Computed values

Q: What does r2SCAN meta-GGA give for TiCuSb (I4/mmm)?
A: The a-axis length is 3.918 Å and the lattice parameter c is 13.48 Å.

Task: estimate the HSE06 hybrid DFT result for Li3AcAsP (C2/m).
Answer: average bond length from P to its 4 closest atoms 2.595 Å and average bond length from As to its 4 closest atoms 2.628 Å

Q: What does MS0 give for Co substituting for Mn in TiMnCu4In2 (P4/mmm) (1 in 4)?
A: The density of states within about 0.4 eV of the Fermi energy is 0.387 states/eV per atom, the degree of spin polarisation around E_F is 10.78 %, the net magnetic moment of the simulation cell (spin only) is 16.91 Bohr magnetons and the maximum site-projected spin moment is 4.013 Bohr magnetons.

Q: What does DFT-LDA give for ordered Cu₂Si₀.₅Ge₀.₅ (Imma) (remark: doubtful: it includes the strain energy of another functional's geometry)?
A: The energy of mixing ΔE_mix (reference states: Cu₂Ge and Cu₂Si, both in space group P4/nmm) is 7.104 meV per atom.

Q: What does HSEsol give for a Bi dopant on a Mn site in NaCl-type manganese mononitride (1/16 substitution) (remark: not the ground state)?
A: The density of states within about 0.4 eV of the Fermi energy is 0.212 states/eV per atom, the degree of spin polarisation around E_F is 85.80 % and the maximum site-projected spin moment is 3.894 Bohr magnetons.

Q: What does r2SCAN+D3(BJ)+SOC give for the VPd (001) surface (P4/nmm) (slab thickness = 11.9 Å)?
A: The vacuum work function is 4.82 eV.

Task: estimate the r2SCAN meta-GGA result for the (010) surface of Ga2PSb (C2/m) (3.7 Å film) (remark: doubtful).
Answer: vacuum work function 4.92 eV

Q: What does HSE06 hybrid DFT give for ordered HgGeP₀.₅As₁.₅ (C2)?
A: The theoretical HOMO-LUMO energy gap ΔE_HL is 0.039 eV.